{"formula": "SiH3CH3 on the Ni-terminated (100) surface of δ-Ni2Si (axes b < a < c) bearing 5.7 CO species per nm²", "case": "1.05 nm² cell", "xc": "optB88-vdW//rev-vdW-DF2", "remark": "the same calculation in rev-vdW-DF2 missed its lab check on clean surfaces; the layer rearranges into a higher form than its reference, and a lower one may exist; it may split as it lands", "change in adsorption energy from the clean surface (positive if weaker) [eV]": 0.33}